Relaxed structures from a DFT study of Ga on As's site next to N on As's site in GaAs (F-43m)

They can include metastable forms, forms that only their symmetry keeps from distorting, and reference structures, such as a clean host or a free molecule. Many lattices were held, and may come from another functional. Learned potentials proposed many of the starting structures, and made any amorphous part.

A supercell with the defect (30 As, 33 Ga and 1 N atoms, net moment 2 μB), relaxed in r2SCAN:
64
Lattice="0 0 -11.3358 11.3362 0 0 0 -11.3362 0" pbc="T T T"
Ga 5.671 -11.327 -11.326
Ga 2.844 -8.517 -11.312
Ga 8.54 -8.527 -11.331
Ga 0.018 -5.669 -11.334
As 1.423 -9.976 -9.973
As 1.419 -4.175 -9.983
As 4.196 -1.403 -9.973
As 9.995 -1.408 -9.989
As 7.097 -9.916 -9.908
As 4.263 -7.076 -9.917
As 9.93 -7.078 -9.91
As 7.094 -4.239 -9.931
Ga 2.839 -11.31 -8.515
Ga 0.001 -8.532 -8.531
Ga 5.671 -8.489 -8.487
Ga 8.486 -5.66 -8.511
Ga 2.837 -5.631 -8.532
Ga 5.648 -2.815 -8.529
Ga 11.332 -2.827 -8.514
Ga 8.54 0.001 -8.528
As 4.253 -9.919 -7.068
As 9.93 -9.916 -7.074
As 1.432 -7.09 -7.086
As 7.084 -7.068 -7.069
As 4.243 -4.232 -7.075
As 9.909 -4.243 -7.105
As 1.403 -1.374 -7.111
As 7.102 -1.416 -7.069
Ga 8.492 -8.5 -5.67
Ga 11.329 -5.623 -5.688
Ga 2.77 -2.794 -5.693
Ga 0 -11.323 -5.639
Ga 2.851 -8.518 -5.611
Ga 5.652 -5.662 -5.644
Ga 8.549 -2.833 -5.621
Ga 5.638 -0.009 -5.637
As 1.432 -9.977 -4.17
As 7.087 -9.929 -4.229
As 4.255 -7.083 -4.207
As 9.938 -7.076 -4.245
Ga 1.435 -4.229 -4.175
As 7.088 -4.24 -4.234
As 4.167 -1.422 -4.166
As 10.002 -1.422 -4.165
Ga 8.519 -11.332 -2.831
Ga 0.014 -8.499 -2.819
Ga 5.645 -8.53 -2.825
Ga 2.789 -5.65 -2.827
Ga 8.536 -5.635 -2.825
Ga 5.643 -2.844 -2.821
Ga 0.267 -2.571 -2.6
Ga 2.632 -0.193 -2.598
As 4.2 -9.98 -1.399
As 9.992 -9.981 -1.408
As 1.442 -7.11 -1.381
As 7.092 -7.083 -1.406
As 4.183 -4.195 -1.402
As 10.016 -4.192 -1.425
N 1.44 -1.378 -1.379
As 7.088 -1.416 -1.418
Ga 2.639 -2.617 -0.203
Ga 0.219 -0.192 -0.198
Ga 5.642 -5.62 -0.002
Ga 8.524 -2.817 -0.009

A supercell with the defect (30 As, 33 Ga and 1 N atoms, net moment 2 μB), relaxed in HSE06:
64
Lattice="0 0 -11.3358 11.3362 0 0 0 -11.3362 0" pbc="T T T"
Ga 5.673 -11.33 -11.327
Ga 2.849 -8.518 -11.311
Ga 8.542 -8.527 -11.331
Ga 0.021 -5.669 -11.33
As 1.426 -9.976 -9.973
As 1.421 -4.172 -9.986
As 4.194 -1.403 -9.974
As 9.996 -1.402 -9.991
As 7.096 -9.916 -9.91
As 4.264 -7.077 -9.917
As 9.929 -7.078 -9.911
As 7.094 -4.239 -9.931
Ga 2.843 -11.31 -8.514
Ga 8.541 -11.333 -8.527
Ga 0.002 -8.534 -8.534
Ga 5.674 -8.493 -8.487
Ga 8.484 -5.664 -8.512
Ga 2.84 -5.629 -8.538
Ga 5.651 -2.817 -8.531
Ga 11.334 -2.824 -8.519
As 4.252 -9.917 -7.068
As 9.929 -9.915 -7.075
As 1.436 -7.091 -7.092
As 7.082 -7.07 -7.068
As 4.245 -4.234 -7.079
As 9.901 -4.235 -7.114
As 1.4 -1.37 -7.116
As 7.099 -1.414 -7.07
Ga 8.494 -8.5 -5.668
Ga 11.305 -5.642 -5.715
Ga 2.776 -2.788 -5.71
Ga 0.004 -11.32 -5.64
Ga 2.852 -8.518 -5.61
Ga 5.652 -5.664 -5.643
Ga 8.544 -2.833 -5.622
Ga 5.636 -0.008 -5.633
As 1.433 -9.977 -4.17
As 7.087 -9.931 -4.23
As 4.255 -7.084 -4.204
As 9.938 -7.079 -4.241
Ga 1.439 -4.241 -4.173
As 7.086 -4.239 -4.235
As 4.16 -1.426 -4.165
As 10.001 -1.418 -4.169
Ga 8.518 -11.333 -2.828
Ga 0.017 -8.504 -2.816
Ga 5.648 -8.532 -2.824
Ga 2.801 -5.659 -2.805
Ga 8.537 -5.632 -2.83
Ga 5.643 -2.845 -2.82
Ga 0.243 -2.543 -2.571
Ga 2.63 -0.195 -2.596
As 4.199 -9.983 -1.401
As 9.992 -9.982 -1.407
As 1.439 -7.114 -1.375
As 7.095 -7.081 -1.408
As 4.185 -4.192 -1.393
As 10.018 -4.191 -1.423
N 1.437 -1.374 -1.376
As 7.087 -1.418 -1.419
Ga 2.638 -2.611 -0.203
Ga 0.225 -0.188 -0.195
Ga 5.645 -5.623 -0.001
Ga 8.526 -2.817 -0.007

A supercell with the defect (30 As, 33 Ga and 1 N atoms, net moment 2 μB), relaxed in PBEsol:
64
Lattice="0 0 -11.3358 11.3362 0 0 0 -11.3362 0" pbc="T T T"
Ga 5.665 -11.328 -11.326
Ga 2.835 -8.509 -11.313
Ga 8.538 -8.527 -11.333
As 1.42 -9.976 -9.976
As 1.416 -4.17 -9.99
As 4.192 -1.405 -9.971
As 10.003 -1.412 -9.987
As 7.098 -9.918 -9.908
As 4.262 -7.073 -9.92
As 9.929 -7.077 -9.913
As 7.095 -4.24 -9.932
Ga 2.832 -11.309 -8.512
Ga 5.668 -8.491 -8.491
Ga 11.334 -8.536 -8.535
Ga 8.488 -5.659 -8.508
Ga 2.829 -5.63 -8.536
Ga 5.649 -2.814 -8.529
Ga 11.329 -2.836 -8.503
Ga 8.543 -0.004 -8.53
As 4.257 -9.921 -7.069
As 9.932 -9.92 -7.072
As 1.425 -7.095 -7.093
As 7.084 -7.071 -7.071
As 9.923 -4.264 -7.091
As 4.242 -4.232 -7.077
As 1.404 -1.378 -7.104
As 7.107 -1.42 -7.067
Ga 8.492 -8.503 -5.669
Ga 0.03 -5.619 -5.657
Ga 2.771 -2.797 -5.681
Ga 11.327 -11.333 -5.628
Ga 2.846 -8.519 -5.618
Ga 5.649 -5.664 -5.646
Ga 8.559 -2.839 -5.62
Ga 5.641 -0.009 -5.634
As 1.434 -9.98 -4.17
As 7.088 -9.926 -4.226
As 4.249 -7.082 -4.209
As 9.937 -7.079 -4.25
Ga 1.422 -4.204 -4.17
As 7.088 -4.241 -4.236
As 4.169 -1.412 -4.165
As 10.005 -1.437 -4.148
Ga 0.004 -8.504 -2.82
Ga 5.64 -8.528 -2.827
Ga 2.773 -5.645 -2.847
Ga 8.541 -5.631 -2.825
Ga 5.641 -2.842 -2.825
Ga 8.517 0 -2.834
Ga 0.32 -2.577 -2.612
Ga 2.632 -0.192 -2.589
As 4.197 -9.974 -1.398
As 9.994 -9.989 -1.401
As 1.435 -7.102 -1.387
As 7.089 -7.081 -1.409
As 4.172 -4.192 -1.412
As 10.017 -4.173 -1.439
N 1.449 -1.366 -1.372
As 7.087 -1.416 -1.416
Ga 2.633 -2.608 -0.21
Ga 0.231 -0.202 -0.199
Ga 0.003 -5.66 -0.008
Ga 5.635 -5.613 -0.008
Ga 8.524 -2.819 -0.008

A supercell with the defect (30 As, 33 Ga and 1 N atoms, net moment 2 μB), relaxed in RPBE:
64
Lattice="0 0 -11.3358 11.3362 0 0 0 -11.3362 0" pbc="T T T"
Ga 5.668 -11.33 -11.323
Ga 2.842 -8.512 -11.311
Ga 8.54 -8.527 -11.333
As 1.419 -9.975 -9.975
As 1.42 -4.172 -9.987
As 4.194 -1.411 -9.969
As 10.001 -1.408 -9.99
As 7.099 -9.918 -9.907
As 4.265 -7.073 -9.918
As 9.928 -7.075 -9.91
As 7.094 -4.237 -9.934
Ga 2.835 -11.31 -8.512
Ga 0 -8.535 -8.534
Ga 5.669 -8.493 -8.489
Ga 8.481 -5.661 -8.51
Ga 2.831 -5.628 -8.535
Ga 5.65 -2.814 -8.526
Ga 11.328 -2.836 -8.507
Ga 8.544 -0.005 -8.53
As 4.255 -9.92 -7.067
As 9.931 -9.919 -7.072
As 1.429 -7.095 -7.093
As 7.08 -7.069 -7.068
As 9.911 -4.256 -7.097
As 4.241 -4.229 -7.073
As 1.398 -1.374 -7.108
As 7.107 -1.418 -7.067
Ga 8.492 -8.501 -5.67
Ga 0.019 -5.62 -5.674
Ga 2.766 -2.793 -5.686
Ga 11.327 -11.33 -5.628
Ga 2.845 -8.516 -5.615
Ga 5.646 -5.662 -5.643
Ga 8.554 -2.835 -5.618
Ga 5.639 -0.013 -5.634
As 9.94 -7.078 -4.251
As 1.437 -9.979 -4.17
As 7.088 -9.927 -4.229
As 4.25 -7.082 -4.204
Ga 1.414 -4.211 -4.174
As 7.087 -4.242 -4.235
As 4.168 -1.414 -4.167
As 10.004 -1.437 -4.15
Ga 8.516 -11.334 -2.833
Ga 0.007 -8.503 -2.821
Ga 5.646 -8.528 -2.823
Ga 2.771 -5.648 -2.842
Ga 8.543 -5.632 -2.826
Ga 5.64 -2.846 -2.823
Ga 0.307 -2.574 -2.611
Ga 2.639 -0.186 -2.595
As 4.203 -9.975 -1.4
As 9.993 -9.986 -1.4
As 1.436 -7.107 -1.383
As 7.095 -7.08 -1.408
As 4.173 -4.198 -1.406
As 10.024 -4.176 -1.443
N 1.452 -1.368 -1.372
As 7.087 -1.418 -1.417
Ga 2.641 -2.616 -0.203
Ga 0.225 -0.194 -0.196
Ga 0.006 -5.663 -0.005
Ga 5.639 -5.617 -0.009
Ga 8.527 -2.82 -0.012
